Computed values

Crystal; Space group; Method; Result
orthorhombic CsPaB2O6; Pmn21; HSE06; "computed minimum vertical gap between the valence and conduction bands 5.39 eV; computed fundamental gap including spin–orbit effects 4.85 eV; computed minimum vertical band gap in the presence of SOC 5.07 eV"
AuAlS2; Pccm; HSE06; "computed minimum vertical gap between the valence and conduction bands 2.54 eV; computed fundamental gap including spin–orbit effects 1.88 eV; computed minimum vertical band gap in the presence of SOC 2.33 eV"
orthorhombic FrCuCm2S4; Cmcm; HSE06; "computed minimum vertical gap between the valence and conduction bands 1.96 eV; computed fundamental gap including spin–orbit effects 1.90 eV"
BaNiRu2O8; C2/m; r²SCAN+U; computed minimum vertical gap between the valence and conduction bands 0.88 eV
orthorhombic Sc2Se2S; Immm; HSE06; "computed minimum vertical gap between the valence and conduction bands 1.87 eV; computed fundamental gap including spin–orbit effects 1.15 eV"
KNpMoO6; P-31c; HSE06; computed minimum vertical gap between the valence and conduction bands 2.00 eV
KNa2NpCl6; R3; r²SCAN+rVV10; "computed minimum vertical gap between the valence and conduction bands 1.94 eV; computed fundamental gap including spin–orbit effects 1.89 eV"
monoclinic ReO2; P21/c; HSE06; computed minimum vertical gap between the valence and conduction bands 1.45 eV